DFT results

CCSD(T)//ωB97X-D3(BJ) run on fragmentation of gaseous Te(OH) into Te⁻ and OH upon electron attachment (remark: not checked against measurements) finished: thermodynamic energy threshold E_thr at 0 K = 0.73 eV
ωB97M-V without VV10//ωB97X-D3(BJ) run on gaseous LaCl3(SMe2), name: trichloro(dimethyl sulfide)lanthanum finished: dipole moment = 3.24 D
optB88-vdW//rev-vdW-DF2 run on reaction Al(CH3)F* → AlF* + CH3* on Al-terminated γ-TiAl(110) (remark: the same calculation in rev-vdW-DF2 missed its lab check; only an estimate, as no saddle converged; the top lies below the separated reactants or products) finished: forward barrier E_a,fwd, referenced to the adsorbed reactant = 0.53 eV
RPBE//r2SCAN+rVV10 run on initially bare monoclinic ZrO2(-111), after replacing 5.3 O per nm² by 2 F each, reaction O(surface) + 2 HF(g) → 2 F(surface) + H2O(g), 1.33 nm² cell (remark: not checked against measurements) finished: mean energy change of the reaction on going from zero to this coverage = -1.47 eV, mean reaction energy between 3.0 nm⁻² and this coverage = -1.23 eV
transition-state theory on optB88-vdW//r2SCAN+rVV10 run on bare Cu(111), (cyclopentadienyl)tris(dimethylamido)hafnium adsorbed on a full inhibitor layer of methanethiol (bound by MeSH → CH3S* + ½ H2; 6.1 per nm²), less one molecule per cell,, 1.48 nm² cell, gas at 10 Pa (remark: not checked against measurements; with estimated vibrations) finished: log10(θ) at adsorption-desorption equilibrium for the intact molecule, 250 °C, reactions ignored = -5.8
a collision-limit estimate on PBE0-D3(BJ) run on the gas-phase reaction GeH2(PMe3) → GeH2 + PMe3 (remark: not checked against measurements) finished: log10(k∞,max/s⁻¹) at 200 °C = -0.4, log10(k∞,max/s⁻¹) at 300 °C = 2.6, log10(k∞,max/s⁻¹) at 400 °C = 4.7
DD-r2SCAN run on AlN (aluminum nitride), vacancy–Li defect pair (V_N–Li_Al), in its lowest form at each charge (remark: not checked against measurements) finished: V_rel (q = 0) = 4.1 Å3, formation energy sensitivity to equibiaxial tensile strain in the (001) plane for the defect with charge 0, ∂E_form/∂ε = -110 meV/%, minimum ∂E_form/∂ε over orientations, uniaxial tension along [100] with lateral relaxation, charge state 0 = -41 meV/%, maximum ∂E_form/∂ε over orientations, uniaxial tension along [100] with lateral relaxation, charge state 0 = -35 meV/%
scalar-relativistic PBE0 run on phosphorus–nickel neutral-atom pair in isolation, lowest electronic state found, relative to the separate atoms (remark: not checked against measurements) finished: interaction potential at an internuclear distance of 0.5 Å = 811.2 eV, interaction potential at an internuclear distance of 0.6 Å = 468.8 eV, interaction potential at an internuclear distance of 0.7 Å = 270.1 eV, interaction potential at an internuclear distance of 0.8 Å = 152.2 eV, interaction potential at an internuclear distance of 0.9 Å = 87.74 eV, interaction potential at an internuclear distance of 1 Å = 52.03 eV
r²SCAN run on amorphous InZnO_x (In/Zn = 1/5), Zn atom (bonded to 4 O; 2.50 Å from the defect) at interstitial H (charge +1; as a hydroxyl; nearest metals Zn at 2.5 Å, Zn at 2.5 Å, Zn at 2.6 Å, Zn at 2.7 Å and Zn at 2.8 Å) (remark: such values missed their lab check; a learned potential made the glass; includes a lasting rearrangement of the glass) finished: ⁶⁷Zn quadrupole coupling C_Q (eQV_zz/h) = 14.1 MHz, EFG asymmetry parameter η = 0.37
HSE06 on r2SCAN geometries run on CdTe (cadmium telluride) [F-43m], intrinsic stacking fault on (111), in a short supercell (remark: the same calculation in r2SCAN missed its lab check on alloys) finished: fault energy per unit area = 9.0 mJ/m²
r²SCAN run on diamond-cubic Ge [Fd-3m], Se on Ge's site, net spin 1 μB at charge +1 and 0 μB at charge 0 (remark: depends on the cell's size; such energies were too low in their lab check) finished: vertical emission energy for radiative electron capture at charge state +1 = 0.15 eV, vertical photoionisation energy for electron release from charge state 0 = 0.16 eV, vertical PL energy, valence band hole captured by the defect at q = 0 = 0.28 eV, E_abs for hole photoemission to the valence band from q = +1 (vertical) = 0.30 eV
transition-state theory on ωB97M-V//r2SCAN+rVV10 run on a-Al2O3 (7.2 OH/nm²), HfCl4 adsorbed on a full inhibitor layer of (dimethylamino)trimethylsilane (bound by SiMe3(NMe2) + H* → SiC3H9* + C2H7N; 2.7 per nm²), 1.11 nm² cell, gas at 10 Pa (remark: not checked against measurements; one patch of a glass that a learned potential made; the slab has a lower form; with estimated vibrations) finished: log10(θ) at adsorption-desorption equilibrium for the intact molecule, 250 °C, reactions ignored = -4.1
r2SCAN on PBEsol geometries run on Rh (rhodium) [Fm-3m], Sn on Rh's site at the 1/2⟨110⟩ 60° dislocation, Burgers vector 1/2⟨110⟩, line along ⟨110⟩, glide plane (111), one defect per 8.0 Å of line (remark: this method missed its lab check in other metals) finished: binding energy to the dislocation (positive = attractive) = 0.61 eV
HSE06 ΔSCF on r2SCAN+rVV10 geometries run on OH/H-terminated Si(100)-(2×1) (one of each per dimer, all OH on the same side of the dimer row), surface O atom (bonded to H and Si, and to B of the adsorbate; level with the adsorbate-free surface's top heavy atom) beside intact adsorbed BH3, coverage 0.85 per nm² (remark: its lab check passed, but had no case like this) finished: O 1s XPS peak position on a binding-energy scale zeroed at the adsorbate-free surface's vacuum level and calibrated with one measured line = 537.99 eV
harmonic transition-state theory on RPBE//rev-vdW-DF2 run on the reaction RuO(C6H6)* → Ru(C6H6)* + O* on Ru(10-11) (remark: close to its periodic image, so may depend on the cell's size) finished: log10 of the rate constant of the forward reaction in s⁻¹ at 200 °C = 9.4, log10 of the rate constant of the forward reaction in s⁻¹ at 300 °C = 10.1, log10 of the rate constant of the forward reaction in s⁻¹ at 400 °C = 10.5, log₁₀(k_−1/s⁻¹), reverse step, per site with θ = 1 for each reacting adsorbate, T = 300 °C = 9.1
LDA run on sphalerite-structure GaN:(Ca,Ta) with 33.3 at.% Ca and 16.7 at.% Ta relative to all cations, stress-free, one quasi-random Ga24Ca16Ta8N48 cell (remark: the same calculation in HSE06 missed its lab check) finished: calculated band-gap energy (counting any defect levels) = 0.92 eV